DFT results

compound, symmetry, functional, DOS within ~0.4 eV of EF [states/eV per atom]
Au2CaGe2, "I4/mmm, #139", AM05, 0.319